| formula | symmetry | system | functional | remark | result |
|---|---|---|---|---|---|
| GaN (gallium nitride) | P63mc, No. 186 | substitutional Al on the Ga site at a perfect basal ⟨a⟩ screw dislocation, Burgers vector 1/3⟨11-20⟩, line along ⟨11-20⟩, core structure: shuffle set, in the middle of a six-membered ring, one defect per 12.7 Å of line | HSE06 on r2SCAN geometries | the same calculation in r2SCAN missed its lab check in Si | binding energy to the dislocation (positive if they attract, Fermi level 0.16 eV above the valence band) -0.01 eV; binding energy to the dislocation (positive if they attract, Fermi level 2.98 eV above the valence band) -0.01 eV |
| alpha-alumina | R-3c, No. 167 | As_{O}, charge 0, spin 1/2, about C2 symmetry, nucleus: Al with 5 O at 1.76 to 2.17 Å and 1 As at 2.15 Å, 2.15 Å from the atom with the most spin, mean of 2 alike | DFT-HSE06 | - | quadrupole coupling eQVzz/h of ²⁷Al -18.8 MHz; field-gradient asymmetry η 0.31; net spin on the atom (in its Voronoi cell) 0.004 electrons; net s spin on the atom (in its PAW sphere) -0.003 electrons; net p spin on the atom (in its PAW sphere) -0.003 electrons; net d spin on the atom (in its PAW sphere) 0.001 electrons |
| amorphous SiO2 with 4.1 OH per nm² | - | reaction O-H* + SiH3Me → O-SiH2Me* + H2 (first ligand exchange), 1.45 nm² cell | r2SCAN+rVV10 | not checked against measurements; one patch of a glass that a learned potential made | adsorption energy before reaction (negative if bound) -0.49 eV; reaction energy (from the separated reactants to the separated products) -1.09 eV; reaction energy (from the separated reactants to the separated products, at the best site found) -1.19 eV; reaction energy (from the separated reactants to the adsorbed products, before desorption) -1.13 eV; desorption energy of the gaseous product 0.04 eV |
| carbon-doped Si3Ge (P-4m2) containing 2.5×10²⁰ cm⁻³ of substitutional C_Si (0.694% of that sublattice) | - | ordered alloy, periodic array of neutral dopants, site beside 4 Si, at the undoped r2SCAN lattice, site symmetry -42m, no spin-orbit coupling | DFT-r2SCAN | the same calculation in HSE06 missed its lab check; another form is close in energy, and other methods may prefer it | calculated change in the band gap on doping (between the host-like band edges) -0.009 eV |
| an isolated pair of neutral Zr and Nb atoms | - | lowest electronic state found, head-on collision, by centre-of-mass energy | scalar-relativistic Hartree-Fock | not checked against measurements | distance of closest approach (at 3 eV) 1.896 Å; distance of closest approach (at 10 eV) 1.633 Å; distance of closest approach (at 30 eV) 1.408 Å; distance of closest approach (at 100 eV) 1.147 Å; distance of closest approach (at 300 eV) 0.911 Å; distance of closest approach (at 1000 eV) 0.658 Å |
| gas-phase EI fragmentation pathway SrI2 + e⁻ → SrI + I⁺ + 2e⁻ | - | - | ωB97M-V//ωB97X-D3(BJ) | not checked against measurements | thermochemical threshold energy at 0 K 14.01 eV |
| ordered Hf0.5Zr0.5O2 | Cmmm, No. 65 | N_{i} | r2SCAN with HSE06 band edges | a lower state may be missing; the host's gap may be too narrow | transition level above valence band (+3/+2) 1.31 eV; transition level below conduction band (+3/+2) 3.98 eV; transition level above valence band (-1/-3) 3.31 eV; transition level below conduction band (-1/-3) 1.99 eV |
| gas-phase silylation Ir(EtCp)(chd) + SiH4 → Ir(SiH3)(chd) + EtCpH | - | EtCpH: 1-ethylcyclopentadiene, chd: 1,3-cyclohexadiene | ωB97M-V//ωB97X-D3(BJ) | - | Eckart tunneling factor at the highest transition state (100 °C) 1; Eckart tunneling factor at the highest transition state (200 °C) 1; Eckart tunneling factor at the highest transition state (300 °C) 1; Eckart tunneling factor at the highest transition state (400 °C) 1 |
| intermediate of the gas-phase ligand exchange Ru(MeCp)2 + AlH3 → RuH(MeCp) + AlH2(MeCp) | - | singlet, with both the old and the new bonds | PW6B95-D3(BJ)//ωB97X-D3(BJ) | not checked against measurements | enthalpy at 298 K relative to the separated reactants -17.0 kJ/mol |
| gas-phase reaction YMe3 + H2O → YMe2(OH) + CH4 | - | - | r2SCAN-D4//PBE0-D3(BJ) | not checked against measurements | reaction enthalpy at 298 K -199.6 kJ/mol |
| NH3 on the Si-terminated (10-12) surface of NbSi2 | - | - | r2SCAN+rVV10//rev-vdW-DF2 | the same calculation in rev-vdW-DF2 missed its lab check | adsorption energy (negative if bound) -0.98 eV |
| the reaction IrH* → Ir* + H* on Ir(111) | - | - | r2SCAN+rVV10//rev-vdW-DF2 | this method puts whole depositions too far uphill | reaction energy (each species adsorbed separately) 0.08 eV |
| gaseous WCp(CO)2 | - | name: dicarbonyl(cyclopentadienyl)tungsten | ωB97M-V without VV10//ωB97X-D3(BJ) | a ground state's spin is unsure | dipole moment 4.01 D |
| NH2(ads) → NH(ads) + H(ads) on IrAl(110) with mixed Al/Ir termination | - | - | optB88-vdW//rev-vdW-DF2 | not checked against measurements | reaction energy (each species adsorbed separately) -0.22 eV |
| amorphous InGaZnO4 of low density (5.24 g/cm³) | - | O atom (bonded to 2 Ga and 1 Zn; 3.39 Å from the defect) at interstitial H (charge -1; as a hydroxyl; nearest metals Ga at 2.6 Å, In at 2.7 Å, In at 2.7 Å, In at 2.9 Å and Zn at 3.0 Å) | DFT-r2SCAN | such values missed their lab check; a learned potential made the glass; metals trap two of the electrons, and in HSE06 such forms are almost never as stable as charge +1; includes a lasting rearrangement of the glass | quadrupole coupling C_Q of ¹⁷O 5.25 MHz; field-gradient asymmetry η 0.67 |
| initially bare anatase TiO2(101), after replacing 1.7 O per nm² by S | - | 1.16 nm² cell | HSE06//r2SCAN+rVV10 | - | shift of the vacuum level from the unmodified surface (against the potential deep in the slab) 0.35 eV |
| hexagonal lanthanum oxide | P-3m1, No. 164 | Ta_{La} | r2SCAN with HSE06 band edges | spin-orbit coupling matters here, and is left out; less sure for a partly filled d or f shell; r2SCAN misplaces the host's 4f levels; a charge may not be stable; the host's gap may be too narrow | transition level above valence band (-3/-4) 4.82 eV; transition level below conduction band (-3/-4) 0.46 eV |
| gaseous TaO(OMe)2 | - | name: dimethoxooxotantalum | binary-encounter-Bethe (BEB) theory on Hartree-Fock orbitals with an ωB97M-V threshold | not checked against measurements; Hartree-Fock's electronic state may differ from DFT's | electron-impact ionization rate coefficient (Maxwellian electrons, kT = 2 eV) 3.8e-16 m³/s; electron-impact ionization rate coefficient (Maxwellian electrons, kT = 3 eV) 2.6e-15 m³/s; electron-impact ionization rate coefficient (Maxwellian electrons, kT = 5 eV) 1.6e-14 m³/s; electron-impact ionization rate coefficient (Maxwellian electrons, kT = 10 eV) 8.6e-14 m³/s |
| CaF2(111) slab | - | reaction Ca* + 2 F* + 2 Al(CH3)3(g) → Ca vacancy + Ca(CH3)2(g) + 2 AlF(CH3)2(g) at a top Ca atom (originally bonded to 7 F), 1.52 nm² cell | ωB97M-V//r2SCAN+rVV10 | r2SCAN+rVV10 missed its lab check on which materials etch | overall reaction energy per atom removed 7.83 eV |
| gaseous CoCl(tmeda) | - | name: chloro(tetramethylethylenediamine)cobalt | ωB97M-V without VV10//ωB97X-D3(BJ) | not checked against measurements | mean static electronic polarizability 20.0 Å³ |
| 4H-silicon carbide | P63mc, No. 186 | Al_{Si}-C_{i} associate, 4H polytype, charge -1, Cs symmetry | HSE06 at r2SCAN's lattice | - | bond length C-C (at the defect) 1.343 Å |
| dissociative electron ionisation of isolated Si(NH3) (products: Si, NH3⁺, 2 e⁻) | - | - | B2GP-PLYP-D3(BJ)//ωB97X-D3(BJ) | not checked against measurements | thermochemical threshold energy at 0 K 10.96 eV |
| a 4-atom Fe cluster on bare TiN(111), ending in Ti | - | lowest form found, unreacted with the surface | r2SCAN+rVV10 | this method missed its lab check; the slab's magnetism may be an artefact; its magnetic state differs between methods | binding energy per atom against isolated adatoms (positive if bound) 0.34 eV; energy per atom relative to the bulk metal 0.60 eV; binding energy per atom against free atoms (positive if bound) 4.29 eV; energy to split into adsorbed clusters of 2 and 2 atoms 0.84 eV |
| electron-impact ion-pair formation from gas-phase MoOCl(NH2) giving MoCl(NH2)⁺ and O⁻ | - | - | B2GP-PLYP-D3(BJ)//ωB97X-D3(BJ) | not checked against measurements; a ground state's spin is unsure | thermochemical threshold energy at 0 K 12.98 eV |
| O vacancy near the interface of SiO2 on Si3N4 | - | 0.4 Å into the amorphous SiO2 from interface 1, at a site bonded to 2 Si | DFT-HSE06 | one site in one model | net spin moment (charge state +1) 1 μB; shortest distance across the vacancy, Si-Si (charge state +1) 2.80 Å; largest Hirshfeld spin of one atom, on Si (charge state +1) 0.32 μB |
| bare ruthenium(0001) | - | full inhibitor layer of trichloro(propyl)silane (bound by Si(nPr)Cl3 → SiC3H7Cl* + 2 Cl*), 1.57 nm² cell, 1.3 molecules per nm² | optB88-vdW//r2SCAN+rVV10 | r2SCAN+rVV10 missed its lab check on layers' densities and losses; the first product reacted further | mean reaction energy per molecule -3.62 eV; reaction energy of putting back the most weakly held molecule -3.62 eV |
| adsorbed AlH(CH3)F on the Al-terminated γ-TiAl(110) surface | - | - | detailed balance with unit sticking on optB88-vdW//rev-vdW-DF2 | the same calculation in rev-vdW-DF2 missed its lab check on binding energies | log10 of the desorption rate constant in s⁻¹ (200 °C) -1.2; log10 of the desorption rate constant in s⁻¹ (300 °C) 2.0; log10 of the desorption rate constant in s⁻¹ (400 °C) 4.2 |
| perovskite (SrTiO3)_8 containing 4 substitutional Ba at Sr positions | - | one quasi-random cell, stress-free, space group Cc, pseudocubic axes a ≤ b ≤ c, single domain at 0 K and fixed strain | DFT-PBEsol | the same calculation in r2SCAN+rVV10 missed its lab check; functionals disagree over twofold along one direction; the cell is polar, so this may be a frozen ferroelectric's response; omits the quantum motion that keeps real SrTiO3 non-polar | lowest principal static permittivity 63.4; middle principal static permittivity 131; highest principal static permittivity 154 |
| wurtzite Al0.67Sc0.33N alloyed with Y at 8.33% of the cation sites | - | (0001) film at -1% biaxial strain, one quasi-random Al28Sc16Y4N48 cell, uniform polarization reversal through the layered hexagonal structure | r2SCAN+rVV10 | - | spontaneous polarization (half the charge switched along c) 108.4 μC/cm²; mean travel of the anions relative to the cations 1.081 Å; effective charge of an anion over its travel -2.99 e |
| reaction TiBr4* + SiCl3* → TiBr3* + SiBrCl3* on Si-terminated C49-TiSi2(021) (axes a < c < b) | - | - | harmonic transition-state theory on RPBE//rev-vdW-DF2 | the path may rise further; only an estimate, as no saddle converged; further bonds break past the saddle | log10 of the forward rate constant in s⁻¹ (200 °C, per site at unit coverages) 9.6; log10 of the forward rate constant in s⁻¹ (300 °C, per site at unit coverages) 10.0; log10 of the forward rate constant in s⁻¹ (400 °C, per site at unit coverages) 10.4 |
| the reaction SiClF2* → SiF2* + Cl* on Ni/Si-terminated NiSi(111) | - | - | RPBE//rev-vdW-DF2 | - | activation barrier from the adsorbed reactant 0.40 eV |
| an isolated pair of neutral Cs and Ta atoms | - | lowest electronic state found | scalar-relativistic r2SCAN | - | highest occupied orbital energy (1.5 Å apart) -3.98 eV; highest occupied orbital energy (1.6 Å apart) -3.91 eV; highest occupied orbital energy (1.8 Å apart) -3.29 eV; highest occupied orbital energy (2 Å apart) -3.02 eV; highest occupied orbital energy (2.2 Å apart) -2.67 eV; highest occupied orbital energy (2.4 Å apart) -2.69 eV |